Simulation summary

We ran ωB97M-V/SMD//B3LYP-D4 on the solution-phase reaction HF + SiF$_{2}$(NH$_{2}$)(NHSiH$_{3}$) → SiH$_{3}$(NH$_{2}$) + SiF$_{3}$(NH$_{2}$) (solvent: water) (undissociated species, c = 1 mol/L, pure H2O as implicit solvent only) (remark: checked against only a few measurements; the continuum hydrates HF too weakly) and found that its ΔG$_{rxn}$ at 25 °C is -58.0 kJ mol⁻¹ and its E$_{el}$(products) − E$_{el}$(reactants) is -50.5 kJ mol⁻¹. When Ru$_{\mathrm{Si}}$ in beta-silicon carbide is calculated with DD-RSH-CAM, the distance between Ru and its nearest neighbor C in the +2 charge state is 1.92 Å, the Ru dopant offset from the lattice site at q = +2 is 0.01 Å, the distance between Ru and its nearest neighbor C in the +1 charge state is 1.95 Å, the Ru dopant offset from the lattice site at q = +1 is 0.00 Å, the distance between Ru and its nearest neighbor C in the 0 charge state is 1.97 Å and the Ru dopant offset from the lattice site at q = 0 is 0.00 Å. We ran PBE0-D3(BJ)//ωB97X-D3(BJ) on the gas-phase dissociative ionization e⁻ + Zr(OMe)3 → Zr(OMe)2⁺ + OCH3 + 2 e⁻ (remark: not checked against measurements) and found that its thermodynamic threshold energy at 0 K is 10.71 eV. We ran r2SCAN+rVV10 on Hf$_{0.5}$Zr$_{0.5}$O$_{2}$ in the tetragonal P42/nmc phase with 3.12% gallium and 3.12% tantalum substitution on the cation sublattice (zero stress, one Hf$_{15}$Zr$_{15}$GaTaO$_{64}$ special quasirandom structure (SQS)) (remark: not checked against measurements) and found that its polycrystalline bulk modulus in the Hill approximation is 196 GPa and its polycrystalline shear modulus in the Hill approximation is 56 GPa. When GeH4 adsorbed on p(2×2) asymmetric-dimer structure of clean Si$_{0.5}$Ge$_{0.5}$(100) (surface cell area 1.22 nm²) is calculated with transition-state theory on optB88-vdW//r2SCAN+rVV10 (remark: not checked against measurements; one random arrangement of the alloy), the E$_{a}$(molecular desorption, 250 °C) in the Arrhenius rate law is 0.34 eV, the log10 k$_{des}$ (k$_{des}$ in s⁻¹) for desorption of the intact molecule at 150 °C is 10.7, the log10 k$_{des}$ (k$_{des}$ in s⁻¹) for desorption of the intact molecule at 250 °C is 11.5, the log10 k$_{des}$ (k$_{des}$ in s⁻¹) for desorption of the intact molecule at 350 °C is 12.0 and the log10 k$_{des}$ (k$_{des}$ in s⁻¹) for desorption of the intact molecule at 450 °C is 12.4. When one Ni atom on free-standing nanoporous graphene with a F-terminated one-ring pore (6 C atoms removed, 6 rim atoms each bonded to one F) (relaxed adsorbed position, 72 atoms per periodic cell of the sheet) is calculated with r2SCAN+rVV10, the work function of the face carrying the atom is 3.80 eV. We ran rev-vdW-DF2 on the reaction PFO* → PO* + F* on Rh(211) (remark: this method missed its lab check) and found that its activation energy from the adsorbed reactant is 0.69 eV. When SiI2CH3 adsorbed on Mo(110) is calculated with optB88-vdW//rev-vdW-DF2 (remark: the same calculation in rev-vdW-DF2 missed its lab check), the reaction energy of formation from gaseous CH$_{4}$, SiH$_{4}$, HI and H$_{2}$ is -2.84 eV.